Calculated properties

crystal, space group, system, method, remark, result
gas-phase EI fragmentation pathway Mn(OH)(CO)3 + e⁻ → [Mn(OH)(CO)2]⁺ + CO + 2e⁻, -, -, CCSD(T)//ωB97X-D3(BJ), not checked against measurements; a large triples correction, reaction threshold energy from thermochemistry at 0 K 8.04 eV
WOF3 on Si-terminated tetragonal WSi2(112) in the presence of preadsorbed oxygen (12.9 × 10¹⁴ atoms/cm²), -, cell cross-section 1.24 nm^2, RPBE//rev-vdW-DF2, "the same calculation in rev-vdW-DF2 missed its lab check on clean surfaces; the surface itself rearranges; the layer rearranges into a higher form than its reference, and a lower one may exist; may include a further rebuilding of the surface", adsorption energy (negative values indicate binding) -0.01 eV
ZrHfO4, Cmmm, Mn at an interstitial site, HSE06, a lower state may be missing; less sure for a partly filled d or f shell; a charge may not be stable; an unsure finite-size correction; the carriers may be the host's own; the host's gap may be too narrow; this method missed its lab check, (5+/4+) level relative to the valence band maximum 0.05 eV; (5+/4+) level's depth below the conduction band minimum 5.30 eV
an O vacancy near the interface of amorphous HfO2 on amorphous SiO2, -, "0.6 Å into the amorphous HfO2 from interface 2, total charge +2, reaction: H in the O vacancy + H on a nearby anion → the vacancy + H2", r2SCAN + harmonic transition-state theory, one path at one site in one model; may include a change elsewhere in the stack; an end point may not be fully relaxed; the reactants have a lower arrangement; only H's modes are counted; no tunnelling; not checked against measurements, "kf,H/kf,D at 125 °C 3.6; kf,H/kf,D at 400 °C 2.2"
surface reaction RuCl2(CO)3_ads → RuCl2(CO)2_ads + CO_ads on Ru(0001) with a Cl precoverage of 3.9 × 10¹⁴ atoms/cm², -, cell cross-section 1.02 nm^2, harmonic transition-state theory on r2SCAN+rVV10//rev-vdW-DF2, "the same calculation in rev-vdW-DF2 missed its lab check on clean surfaces' barriers; the layer rearranges into a higher form than its reference, and a lower one may exist; the saddle has no imaginary mode on a rigid slab; may be too fast, as any rise to the separated fragments isn't counted", log10(kf/s⁻¹) at 200 °C 11.6; log10(kf/s⁻¹) at 300 °C 11.6; log10(kf/s⁻¹) at 400 °C 11.7
In-Zn-O in the amorphous phase (In:Zn at. ratio 1:2), -, "Zn atom (bonded to 4 O at 1.99 to 2.04 Å) (the lower in coupling of 2 such), quenched, defect-free, sample ID 5", HSE06 on r2SCAN geometries, "such values missed their lab check; a learned potential made the glass; the sign means little, as η is near 1", ⁶⁷Zn quadrupolar coupling constant C_Q -17.1 MHz
monoclinic Ga2O3, -, "Ga-site Li paired with Ga-site Ti, charge state +2, total spin 3/2, on two Ga sites coordinated by 4 and 6 O atoms at average distances of 1.84 and 2.00 Å respectively, approximate point group Cs", r2SCAN on HSE06 geometries, the ground state is unsure, N↑ − N↓ summed over all Ga atoms -0.06 electrons; N↑ − N↓ summed over all Li atoms -0.01 electrons; N↑ − N↓ summed over all O atoms 3.07 electrons; N↑ − N↓ summed over all Ti atoms 0.00 electrons
Ga-Zn-O in the amorphous phase (Ga:Zn at. ratio 1:2), -, hydroxyl's H at interstitial H (charge -1; with two electrons trapped on metals), HSE06 on r2SCAN geometries, "such values missed their lab check, which had only other elements; a learned potential made the glass; some sites may ionize in a larger cell; some sites aren't minima in HSE06; most sites include a lasting rearrangement of the glass; most sites are probably less stable than at charge +1", "absolute ²H quadrupole coupling constant C_Q, averaged over 32 sites 0.240 MHz; minimum magnitude of the ²H quadrupolar coupling constant C_Q over 32 sites 0.118 MHz; max abs(C_Q) for ²H over 32 sites 0.306 MHz; SD (1σ) of abs(C_Q) for ²H over 32 sites 0.058 MHz; mean abs(C_Q) of ²H over 3 sites where the attached O is coordinated by 2 Ga 0.217 MHz; ²H C_Q magnitude (mean of the 5 sites on O bonded to 1 Ga and 1 Zn) 0.257 MHz"
the gas-phase dissociative ionization e⁻ + Fe(C2Me2)(CO)4 → Fe(CO)4 + MeC≡CMe⁺ + 2 e⁻, -, C2Me2: 2-butyne, ωB97M-V//ωB97X-D3(BJ), not checked against measurements; the double hybrid and the other functionals disagree; a ground state's spin is unsure, reaction threshold energy from thermochemistry at 0 K 10.21 eV
CH3NH on the Al/Ru-terminated (110) surface of RuAl, -, -, optB88-vdW//rev-vdW-DF2, the same calculation in rev-vdW-DF2 missed its lab check, "ΔE_form with CH4, NH3 and H2 gases as the energy reference 0.25 eV"
cubic AlIn3As4, P-43m, "Fe at an interstitial site, chemically ordered alloy", HSE06, a lower state may be missing; this method missed its lab check on levels, "ZPL energy for hole capture by the +1 charge state 0.76 eV; reorganisation energy λ for hole capture by a centre of charge +1 0.62 eV; ⟨ħω⟩ (h⁺ capture, initial q = +1) 15 meV; lower bound on the Huang–Rhys factor S for hole capture in charge state +1 41.7; classical hole capture barrier from the configuration coordinate diagram (initial charge +1) 0.01 eV"
baddeleyite-type HfO2, -, "Hf-site Sc paired with Hf-site Sn, charge 0, spin 1/2, about C1 symmetry, nucleus: Sn with 7 O at 2.03 to 2.42 Å, part of the defect, 5.83 Å from the atom with the most spin", PBEsol on HSE06 geometries, -, spin density integrated over the atom's Voronoi cell 0.000 electrons
bare α-Al2O3(1-102), -, "etch step *Al + *OH + HF(g) → *Al-F + H2O(g) (HF turning OH into H2O; once the site has reacted with 1 HF), 1.22 nm² cell", RPBE//r2SCAN+rVV10, not checked against measurements; a lower path may exist, activation energy from the adsorbed state 0.83 eV; saddle-point energy relative to the separated-reactant asymptote -0.01 eV; reverse barrier from the adsorbed products 0.31 eV
A-La2O3, -, "La-site C, spin-polarized, total moment 3 μB at charge state +4 and 2 μB at charge state +3, not the lowest-energy structure but a metastable one at charge state +3", HSE06, it has rearranged away from the named sites; the same atoms are lower as another defect; the spin is unsure; from an extrapolated curve; such values missed their lab check, "E(q = +4, Req of q = +3) − E(q = +4, Req of q = +4) 0.97 eV; Huang–Rhys factor S for relaxation in charge state +4 from the geometry of charge state +3 37"
interstitially incorporated C close to where the Al2O3 film meets the 4H-SiC(0001) substrate, -, "4.4 Å deep in a-Al2O3 on C-face 4H-SiC (000-1), interface 2, bonded to 1 Al and 2 O in charge state +2, to 3 Al and 1 O in charge state -2", r2SCAN, one site in one model; includes a wider rearrangement of the stack; the same calculation in HSE06 missed its lab check, Fermi level above the 4H-SiC VBM at which charge states +2 and 0 have equal formation energy 1.03 eV; Fermi level above the 4H-SiC VBM at which charge states 0 and -1 have equal formation energy 1.29 eV
SiO2/GaN(1-100) stack, -, Si atom (bonded to 3 O at 1.61 to 1.66 Å and 1 Ga at 2.52 Å; 2.1 Å from the defect's centre; 1.1 Å into the amorphous SiO2 from the interface) at an N vacancy (charge -1; 0.6 Å into the GaN from the interface) in a stack, r2SCAN ΔSCF on HSE06 geometries, atoms' shifts narrowly missed their lab check; one small model of the interface; the frozen core made Si's shifts 12% too large in test molecules, Si 2p core-level shift (CLS) referenced to the same atom in the defect-free cell -1.63 eV